| compound | system | theory | remark | result |
|---|---|---|---|---|
| hydrogenated amorphous silicon carbonitride (SiCN:H) with 39% H (modelled as Si36N22C28H54) | reaction Si-CH3 + H2O → Si-OH + CH4 of one molecule with one Si-CH3 bond, at one 1.86 Å bond picked for a low transition state, with the attacked Si bonded to 3 N and 1 C, and the leaving C to 3 H and 1 Si at angles of 109°, 112° and 113° to the bond, in the product | r2SCAN+rVV10 | the glass is a bond-switching model | net Bader charge of the silicon atom under attack 3.13 e; net atomic charge of the molecule's O from Bader analysis -1.45 e |
| low-k organosilicate glass (SiCOH) with a 2:3 CH3:Si ratio (Si27C18O45H54 supercell) | reaction Si-CH3 + H2O → Si-OH + CH4 of one molecule with one Si-CH3 bond, unreacted molecule beside one 1.83 Å bond chosen for a low-energy saddle point, where the attacked Si has 3 O and 1 C neighbours and the leaving C has 3 H and 1 Si, its other bonds lying at 111°, 111° and 111° to this one | r2SCAN+rVV10 | the glass is a bond-switching model | net Bader charge of the silicon atom under attack 3.15 e; Bader charge q(C) of the leaving atom -0.70 e; net atomic charge of the molecule's O from Bader analysis -1.26 e; Bader effective charge of the H atom that undergoes transfer 0.63 e |